GaPdRhUGe [No. 129], substrate: TiN(001) by r2SCAN meta-GGA => lattice mismatch strain with the TiN(001) substrate at the best simple match 0.8 %, ε_misfit on TiN(001) (best match with symmetry retained) 0.8 %, in-plane strain for the best simple symmetry-conserving match to (001)-oriented TiN 0.8 %, minimum matching area on TiN(001) within 2% lattice mismatch 18 Å²
Sc3CNF2 [R3m] by HSE06 hybrid DFT => calculated min. direct gap 1.57 eV
Cu3PS4 [Pmn21] by r2SCANh => heat of formation -0.41 eV per atom
NiV3Sb4 [No. 28] by r2SCAN meta-GGA => heat of formation -0.24 eV per atom